ordered Ba₀.₅Ca₂.₅GaO [I4/mmm] was studied in DFT-HSE06 (remark: doubtful: the cell and its end members may not have kept one structure), where its excess enthalpy over a mechanical mixture of Pm-3m Ca₃GaO and Pm-3m Ba₃GaO equals 27.38 meV per atom.